Simulation summary

| Compound | Symmetry | Method | Formation enthalpy [eV atom⁻¹] |
|---|---|---|---|
| Hf<sub>5</sub>ZnSn<sub>3</sub> | P6<sub>3</sub>/mcm | r2SCAN | -0.45 |
| BaNiN | P4<sub>2</sub>/mmc | r2SCAN | -0.52 |
| EuYbH<sub>2</sub>Br<sub>2</sub> | P4mm | r2SCAN | -1.50 |
| InCmBr<sub>6</sub> | C2 | r2SCAN+rVV10 | -1.49 |
| LaPt4Ga2Al | R-3m | r2SCAN | -1.00 |
| CuMn<sub>5</sub>Br<sub>12</sub> | C2/m | r2SCAN+U+rVV10 | -1.10 |
| Li2U2ZrS6 | C2/m | r2SCAN | -1.76 |
| C<sub>10</sub>H<sub>8</sub>Br<sub>2</sub>CdN<sub>2</sub> | Pban | r2SCAN+rVV10 | -0.14 |